DFT results

Task: estimate the PBEsol result for a slab model of the (111) surface of RhMn3 (t ≈ 8 Å, outermost Mn atoms replaced with Fe) (remark: doubtful).
Answer: calculated band-gap energy 0.00 eV

Task: estimate the r2SCAN+D3(BJ) result for Cu3Sr (C2/m, no. 12).
Answer: density of states N(E) averaged over approximately E_F ± 0.4 eV 0.429 states/eV per atom

Task: estimate the r2SCAN result for WSi2O6(001) (C2/c, no. 15) (4.8 Å thick film).
Answer: surface energy σ 1.46 J/m2

Task: estimate the HSE06 result for MoSnO4 (I4_1md, no. 109) (remark: not the ground state; doubtful: it includes the strain energy of another functional's geometry).
Answer: ΔE_f -1.74 eV per atom

Q: What does HSE06 give for Ta substituting for Mo (site 3 of 3) in Mo3Rh5 (Amm2) (1 in 12)?
A: The density of states N(E) averaged over approximately E_F ± 0.4 eV is 0.552 states/eV per atom.

Task: estimate the SevenNet-0 (machine-learned potential) result for neutral Va_Sr in AuSrO2 (C2/m, no. 12) (24-atom supercell, elemental reference states).
Answer: ΔE_f 6.09 eV

Q: What does LDA give for O_N (site 1 of 2) in Hf8C3As2N3 (P-3m1, no. 164) (with 16.7% oxygen)?
A: The density of states N(E) averaged over approximately E_F ± 0.4 eV is 0.245 states/eV per atom.

Task: estimate the HSE06 result for a (110) slab of tin (Sn) (Pa-3, no. 205) (8.5 Å thick film).
Answer: density of states N(E) averaged over approximately E_F ± 0.2 eV 0.447 states/eV per atom

Q: What does WC give for CuP4 (P21/c) (remark: doubtful: it includes the strain energy of another functional's geometry)?
A: The ΔE_f is -0.03 eV per atom.

Q: What does r2SCAN+rVV10 give for neutral Va_Nb (14-fold site) in Ru4VNb3 (P4/mmm, no. 123) (supercell of 32 atoms)?
A: The density of states N(E) averaged over approximately E_F ± 0.4 eV is 0.787 states/eV per atom.

Q: What does PBEsol give for HT-PtTiGe(001) (11.2 Å thick film)?
A: The work function is 4.40 eV.

Q: What does HSE06 give for neutral Va_Y in GaSc2Y2N5 (R-3m, no. 166) (30-atom supercell, elemental reference states) (remark: doubtful: it includes the strain energy of another functional's geometry)?
A: The ΔE_f is 10.02 eV.

Task: estimate the HISS+SOC result for ZnRh2Ta(100) (I4/mmm, no. 139) (4.1 Å thick film) (remark: doubtful: it includes the strain energy of another functional's geometry).
Answer: surface energy σ 2.46 J/m2

Q: What does r2SCAN give for the (100) surface of rammelsbergite (NiAs2) (Pnnm) (7.1 Å film)?
A: The density of states N(E) averaged over approximately E_F ± 0.2 eV is 0.467 states/eV per atom.

Q: What does r2SCAN give for Mg10SeSTe8 (C222)?
A: The ΔE_f is -1.14 eV per atom.

Q: What does LDA give for AlCoTi (Cmcm, no. 63)?
A: The density of states N(E) averaged over approximately E_F ± 0.2 eV is 0.752 states/eV per atom.

Q: What does r2SCAN+D3(BJ) give for Zn2Sn4Cd2O7N (P1, no. 1) (dopants on nearby sites)?
A: The shortest N–N distance is 3.066 Å.

Q: What does HSE06 give for W substituting for Sc in ScCo (Pm-3m) (1 in 16) (remark: doubtful: the moment doesn't fit the electron count, so bands are partly filled on this k-mesh)?
A: The calculated energy gap between occupied and unoccupied states is 0.000 eV, the total magnetic moment per cell is 5.25 Bohr magnetons and the max. atomic spin moment m_s is 1.423 Bohr magnetons.

Task: estimate the HSE06 result for a (11-20) slab of silver chloride (AgCl) (R3m, no. 160) (6.3 Å thick film) (remark: doubtful: it includes the strain energy of another functional's geometry).
Answer: surface energy σ 0.13 J/m2

Q: What does HSE06 give for Ga4ZnAs4S(11-20) (R3m, no. 160) (6.0 Å thick film)?
A: The electron affinity (EA) is 4.49 eV.

Q: What does OFR2 give for IrPbNaH6 (F-43m, no. 216) (remark: doubtful)?
A: The hole eff. mass (directional harmonic avg.) is 2.358 m_0.

Q: What does PET-OMAD-S (machine-learned potential) give for Au5Sc(10-10) (P-62m, no. 189) (8.6 Å thick film)?
A: The surface energy σ is 1.19 J/m2.

Q: What does LDA give for Hg2CdSTe2(100) (Imm2, no. 44) (11.2 Å thick film)?
A: The electron affinity (EA) is 4.91 eV.

Q: What does PBEsol give for Cd substituting for Sr in BaSr2AlO4F (I4/mcm) (1 in 8)?
A: The ΔE_sub is 4.41 eV.